First-principles data

According to HSE06 ΔSCF on r²SCAN geometries, the metal atom (of those within 4 Å) whose 1s level changes most at interstitial H (charge +1) in amorphous Ga-Zn oxide (Ga:Zn = 1:1) (remark: not checked against measurements; a learned potential made the glass; without the cell's charged background, about 0.2 eV higher per unit of positive charge; some sites include a lasting rearrangement of the glass) has a core-level Ga 2p binding-energy shift (relative to its element's mean in the defect-free film, mean over 18 sites where that is Ga) of 0.33 eV, a core-level Ga 2p binding-energy shift (relative to its element's mean in the defect-free film, lowest of 18 sites where that is Ga) of -0.42 eV, a core-level Ga 2p binding-energy shift (relative to its element's mean in the defect-free film, highest of 18 sites where that is Ga) of 0.78 eV, a core-level Ga 2p binding-energy shift (relative to its element's mean in the defect-free film, mean over the 14 sites where it's bonded to 4 O) of 0.29 eV, a core-level Ga 2p binding-energy shift (relative to its element's mean in the defect-free film, mean over the 4 sites where it's bonded to 5 O) of 0.45 eV and a core-level Zn 2p binding-energy shift (relative to its element's mean in the defect-free film, mean over 14 sites where that is Zn) of 0.38 eV.
According to r²SCAN ΔSCF on HSE06 geometries, a Ga atom (bonded to 3 N at 1.88 Å and 1 H at 1.95 Å; bonded to the added H; 4.3 Å into the GaN from the interface at the Ga face (0001) of GaN) at interstitial H (charge +1; 2.4 Å into the GaN from the interface at the Ga face (0001) of GaN) in a stack of Al$_{0.25}$Ga$_{0.75}$N grown pseudomorphically on GaN(0001) (remark: atoms' shifts narrowly missed their lab check; one small model of the interface; the alloy is an ordered stand-in) has a core-level Ga 2p binding-energy shift (relative to the same atom without the defect) of 1.10 eV.
At the r²SCAN ΔSCF level, a Ga atom (with a share of the trapped electrons; neighbours O at 1.92, 1.93 and 1.94 Å; nearest metal Zn at 2.56 Å; 1.55 Å from the defect) at an O vacancy (charge 0; the missing O was bonded to 2 Ga and 2 Zn; nearest metals Zn at 1.5 Å, Ga at 1.5 Å, Zn at 2.3 Å, Ga at 2.3 Å and Ga at 3.5 Å) in amorphous phase of In-Ga-Zn-O with 1:3:2 cation stoichiometry (remark: not checked against measurements; a learned potential made the glass) shows a core-level Ga 2p binding-energy shift (relative to its element's mean in the defect-free film) of -0.58 eV.
At the LAK ΔSCF on r²SCAN geometries level, a Ga atom (neighbours O at 1.78, 1.85, 1.86 and 1.90 Å; nearest metal Ga at 2.85 Å) in amorphous oxide of Ga and Zn in the atomic ratio 2:1 (defect-free, quenched sample 7) (remark: not checked against measurements; a learned potential made the glass) shows a core-level Ga 2p binding-energy shift (relative to its element's mean in the defect-free film) of -0.03 eV.
According to HSE06 ΔSCF on r²SCAN geometries, a N-on-P substitution paired with a P vacancy defect in GaP (gallium phosphide) (charge +3, atom: Ga with 1 N at 1.95 Å and 2 P at 2.34 Å, 2.0 Å from the defect) (remark: such values missed their lab check, which had only other elements; one k-point can split like atoms by about 0.3 eV) has a core-level Ga 2p binding-energy shift (relative to the perfect crystal) of 1.78 eV.
According to r²SCAN ΔSCF, a Cd-on-Ga substitution paired with a Ga self-interstitial in GaN (gallium nitride) (charge 0, atom: Ga with 3 N at 1.93 to 2.07 Å, 5 Ga at 2.27 to 2.59 Å and 1 Cd at 2.71 Å, part of the defect) (remark: such values missed their lab check, which had only other elements) has a core-level Ga 2p binding-energy shift (relative to the perfect crystal) of 0.08 eV, an initial-state part of the Ga 2p shift (relative to the perfect crystal) of 0.62 eV and a final-state (screening) part of the Ga 2p shift (relative to the perfect crystal) of -0.54 eV.
At the HSE06 ΔSCF on r²SCAN geometries level, a Ga atom (neighbours O at 1.90, 2.00, 2.03, 2.09 and 2.17 Å; H at 1.72 Å; nearest metal In at 2.93 Å; 1.72 Å from the defect) at interstitial H (charge -1; as H on metal; nearest metals Ga at 1.7 Å, Zn at 2.2 Å, In at 2.2 Å, Zn at 2.8 Å and In at 3.1 Å) in amorphous phase of In-Ga-Zn-O with 1:1:2 cation stoichiometry (remark: not checked against measurements; a learned potential made the glass; usually not the lowest form at this charge; without the cell's charged background, about 0.2 eV higher per unit of positive charge) shows a core-level Ga 2p binding-energy shift (relative to its element's mean in the defect-free film) of -0.12 eV.
At the r²SCAN ΔSCF level, a Ga atom (with a share of the trapped electrons; neighbours O at 1.86, 1.91 and 2.00 Å; nearest metal In at 2.85 Å; 3.43 Å from the defect) at an O vacancy holding one H (charge -1; as H on metal; the missing O was bonded to 2 In and 2 Ga; nearest metals Ga at 1.8 Å, In at 2.3 Å, In at 2.6 Å, Ga at 3.4 Å and Ga at 3.5 Å) in amorphous In-Ga oxide (In:Ga = 3:1) (remark: not checked against measurements; a learned potential made the glass; the structure isn't a minimum in HSE06; it may ionize in a larger cell; metals trap two of the electrons, and in HSE06 such forms are almost never as stable as charge +1; includes a lasting rearrangement of the glass; without the cell's charged background, about 0.2 eV higher per unit of positive charge) shows a core-level Ga 2p binding-energy shift (relative to its element's mean in the defect-free film) of -0.77 eV.
According to r²SCAN ΔSCF, a Ga atom (with a share of the trapped electrons; neighbours O at 1.89, 1.91, 2.06 and 2.08 Å; nearest metal In at 2.75 Å; 1.75 Å from the defect) at an O vacancy (charge 0; the missing O was bonded to 1 In and 2 Ga; nearest metals In at 1.5 Å, Ga at 1.8 Å, Ga at 2.5 Å, Ga at 3.0 Å and Ga at 3.6 Å) in amorphous oxide of In and Ga in the atomic ratio 1:1 (remark: not checked against measurements; a learned potential made the glass) has a core-level Ga 2p binding-energy shift (relative to its element's mean in the defect-free film) of -0.32 eV.
According to r²SCAN ΔSCF, a Ga-on-Al substitution paired with an O vacancy defect in alpha-alumina (charge -2, atom: Ga with 4 O at 2.13 to 2.73 Å and 3 Al at 2.33 to 2.65 Å, part of the defect) (remark: such values missed their lab check, which had only other elements) has a core-level Ga 2p binding-energy shift (relative to Ga on Al's site at charge 0) of -2.87 eV, an initial-state part of the Ga 2p shift (relative to Ga on Al's site at charge 0) of -2.00 eV and a final-state (screening) part of the Ga 2p shift (relative to Ga on Al's site at charge 0) of -0.87 eV.
According to HSE06 ΔSCF on r²SCAN geometries, a Ga atom (with a share of the trapped electrons; neighbours O at 1.89, 1.92 and 1.93 Å; nearest metal Zn at 2.37 Å; 3.08 Å from the defect) at an O vacancy holding one H (charge -1; as H on metal; the missing O was bonded to 2 Ga and 2 Zn; nearest metals Zn at 1.8 Å, Zn at 2.2 Å, Ga at 2.7 Å, Ga at 3.1 Å and Ga at 3.4 Å) in amorphous phase of In-Ga-Zn-O with 1:3:6 cation stoichiometry (remark: not checked against measurements; a learned potential made the glass; it may ionize in a larger cell; metals trap two of the electrons, and in HSE06 such forms are almost never as stable as charge +1; without the cell's charged background, about 0.2 eV higher per unit of positive charge) has a core-level Ga 2p binding-energy shift (relative to its element's mean in the defect-free film) of -0.74 eV.
At the LAK ΔSCF on r²SCAN geometries level, a Ga atom (neighbours O at 1.86, 1.91, 1.96 and 1.97 Å; H at 1.79 Å; nearest metal Zn at 2.88 Å; 1.7 Å from the defect) at an O vacancy holding two H (charge +2; as one H on metal and a hydroxyl; the missing O was bonded to 1 In, 2 Ga and 1 Zn; nearest metals Ga at 1.7 Å, Zn at 2.0 Å, In at 2.2 Å, Ga at 2.9 Å and In at 3.8 Å) in amorphous phase of In-Ga-Zn-O with 2:1:1 cation stoichiometry (remark: not checked against measurements; a learned potential made the glass; without the cell's charged background, about 0.2 eV higher per unit of positive charge) shows a core-level Ga 2p binding-energy shift (relative to its element's mean in the defect-free film) of 0.47 eV.
At the LAK ΔSCF on r²SCAN geometries level, a Ga atom (neighbours O at 1.80, 1.83, 1.84 and 1.88 Å; nearest metal Ga at 3.05 Å) in amorphous oxide of Ga and Zn in the atomic ratio 1:2 (defect-free, quenched sample 3) (remark: not checked against measurements; a learned potential made the glass) shows a core-level Ga 2p binding-energy shift (relative to its element's mean in the defect-free film) of 0.31 eV.
According to r²SCAN ΔSCF, a Ga atom (with a share of the trapped electrons; neighbours O at 1.90, 1.91 and 1.92 Å; H at 2.17 Å; nearest metal Ga at 2.38 Å; 1.44 Å from the defect) at an O vacancy holding one H (charge -1; as H on metal; the missing O was bonded to 1 In and 2 Ga; nearest metals Ga at 1.4 Å, Ga at 1.6 Å, In at 2.4 Å, Ga at 2.8 Å and Ga at 3.4 Å) in amorphous oxide of In and Ga in the atomic ratio 1:5 (remark: not checked against measurements; a learned potential made the glass; metals trap two of the electrons, and in HSE06 such forms are almost never as stable as charge +1; without the cell's charged background, about 0.2 eV higher per unit of positive charge) has a core-level Ga 2p binding-energy shift (relative to its element's mean in the defect-free film) of -0.56 eV.
According to PBEsol ΔSCF on HSE06 geometries, a Ga atom (bonded to 1 O at 1.84 Å and 3 N at 1.94 Å; bonded to the added O; 1.1 Å into the Al0.25Ga0.75N from the interface at the Ga face (0001) of Al0.25Ga0.75N) at a Ga dangling bond (backed by three N) with added OH (charge 0; 0.3 Å into the amorphous Al2O3 from the interface at the Ga face (0001) of Al0.25Ga0.75N) in a stack of Al2O3 on Al0.25Ga0.75N(0001) (remark: atoms' shifts narrowly missed their lab check; one small model of the interface; the glass has partly ordered) has a core-level Ga 2p binding-energy shift (relative to the mean line inside the Al0.25Ga0.75N without the defect) of 0.19 eV, an initial-state part of the Ga 2p shift (relative to the mean line inside the Al0.25Ga0.75N without the defect) of -0.04 eV and a final-state (screening) part of the Ga 2p shift (relative to the mean line inside the Al0.25Ga0.75N without the defect) of 0.23 eV.
At the LAK ΔSCF on r²SCAN geometries level, a Ga atom (with a share of the trapped electrons; neighbours O at 1.91, 1.94 and 1.95 Å; nearest metal Zn at 2.42 Å; 1.6 Å from the defect) at an O vacancy with one H 2.8 Å away (charge -1; as H on metal; the missing O was bonded to 1 Ga and 2 Zn; the metals nearest to the vacant site are Zn at 1.5 Å, Ga at 1.6 Å, Zn at 1.9 Å, Zn at 3.2 Å and Zn at 3.5 Å) in amorphous oxide of Ga and Zn in the atomic ratio 1:5 (remark: not checked against measurements; a learned potential made the glass; metals trap two of the electrons, and in HSE06 such forms are almost never as stable as charge +1; without the cell's charged background, about 0.2 eV higher per unit of positive charge) shows a core-level Ga 2p binding-energy shift (relative to its element's mean in the defect-free film) of -0.27 eV.
According to HSE06 ΔSCF on r²SCAN geometries, a Ga atom (with a share of the trapped electrons; neighbours O at 1.86, 1.88 and 1.98 Å; nearest metal Ga at 2.38 Å; 1.7 Å from the defect) at an O vacancy with one H 3.9 Å away (charge -1; as H on metal; the missing O was bonded to 2 Ga and 2 Zn; the metals nearest to the vacant site are Ga at 1.4 Å, Ga at 1.7 Å, Ga at 2.1 Å, Ga at 3.0 Å and Ga at 3.6 Å) in amorphous oxide of Ga and Zn in the atomic ratio 5:1 (remark: not checked against measurements; a learned potential made the glass; metals trap two of the electrons; without the cell's charged background, about 0.2 eV higher per unit of positive charge) has a core-level Ga 2p binding-energy shift (relative to its element's mean in the defect-free film) of -0.54 eV.
At the r²SCAN ΔSCF level, a Ga atom (neighbours O at 1.89, 1.92, 1.92 and 1.98 Å; H at 1.75 Å; nearest metal Ga at 2.98 Å; 1.75 Å from the defect) at interstitial H (charge -1; as H on metal; nearest metals Ga at 1.7 Å, In at 1.8 Å, Zn at 3.0 Å, In at 3.0 Å and Zn at 3.1 Å) in amorphous phase of In-Ga-Zn-O with 2:1:2 cation stoichiometry (remark: not checked against measurements; a learned potential made the glass; usually not the lowest form at this charge; includes a lasting rearrangement of the glass; without the cell's charged background, about 0.2 eV higher per unit of positive charge) shows a core-level Ga 2p binding-energy shift (relative to its element's mean in the defect-free film) of 0.00 eV.
According to HSE06 ΔSCF on r²SCAN geometries, a Ga atom (neighbours O at 1.79, 1.83 and 1.83 Å; H at 1.76 Å; nearest metal Ga at 3.16 Å; 1.76 Å from the defect) at an O vacancy holding one H (charge +1; as H on metal; the missing O was bonded to 3 Ga; nearest metals Ga at 1.8 Å, Ga at 2.0 Å, Ga at 2.5 Å, Ga at 3.4 Å and In at 3.6 Å) in amorphous phase of In-Ga-Zn-O with 1:4:1 cation stoichiometry (remark: not checked against measurements; a learned potential made the glass; without the cell's charged background, about 0.2 eV higher per unit of positive charge) has a core-level Ga 2p binding-energy shift (relative to its element's mean in the defect-free film) of 0.38 eV.
According to PBEsol ΔSCF on r²SCAN geometries, Al on Ti's site next to Ga on Ti's site in rutile TiO2 in P42/mnm (charge -2, atom: Ga with 6 O at 1.96 to 1.99 Å, part of the defect) (remark: such values missed their lab check, which had only other elements) has a core-level Ga 2p binding-energy shift (relative to Ga on Ti's site at charge -1) of 0.01 eV.
At the HSE06 ΔSCF level, a Ga atom (bonded to 3 N at 1.89 to 1.91 Å and 1 Cl at 2.40 Å; bonded to the added Cl; 1.2 Å into the GaN from the interface at the Ga face (0001) of GaN) at a Ga dangling bond (backed by three N) with added Cl (charge +2; at the interface at the Ga face (0001) of GaN) in a stack of (0001) GaN capped with Al$_{2}$SiO$_{5}$ (remark: atoms' shifts narrowly missed their lab check; one small model of the interface; includes a wider rearrangement of the stack; atoms move off their sites) shows a core-level Ga 2p binding-energy shift (relative to the mean line inside the GaN without the defect) of 1.32 eV.
At the r²SCAN ΔSCF level, a Ga substitutional paired with a Si substitutional in Ge (germanium) (at the measured lattice, charge -1, atom: Ga with 1 Si at 2.38 Å and 3 Ge at 2.43 Å, part of the defect) (remark: such values missed their lab check, which had only other elements; one k-point can split like atoms by about 0.3 eV) shows a core-level Ga 2p binding-energy shift (relative to Ga on Ge's site at charge -1) of -0.02 eV, an initial-state part of the Ga 2p shift (relative to Ga on Ge's site at charge -1) of -0.01 eV and a final-state (screening) part of the Ga 2p shift (relative to Ga on Ge's site at charge -1) of -0.01 eV.
According to PBEsol ΔSCF on r²SCAN geometries, interstitial Rh in zinc-blende GaAs in F-43m (charge -1, atom: Ga with 4 As at 2.45 to 2.56 Å and 1 Rh at 2.47 Å, 2.5 Å from the defect) (remark: such values missed their lab check, which had only other elements; one k-point can split like atoms by about 0.3 eV) has a core-level Ga 2p binding-energy shift (relative to the perfect crystal) of -0.57 eV.
At the HSE06 ΔSCF on r²SCAN geometries level, a metal with a share of the trapped electrons at interstitial H (charge -1; with two electrons trapped on metals) in amorphous phase of In-Ga-Zn-O with 3:1:1 cation stoichiometry (remark: not checked against measurements; a learned potential made the glass; without the cell's charged background, about 0.2 eV higher per unit of positive charge; most sites may ionize in a larger cell; most sites include a lasting rearrangement of the glass; most sites are probably less stable than at charge +1) shows a core-level Ga 2p binding-energy shift (relative to its element's mean in the defect-free film, mean over 9 sites where that is Ga) of -0.68 eV, a core-level Ga 2p binding-energy shift (relative to its element's mean in the defect-free film, lowest of 9 sites where that is Ga) of -0.98 eV and a core-level Ga 2p binding-energy shift (relative to its element's mean in the defect-free film, highest of 9 sites where that is Ga) of -0.22 eV.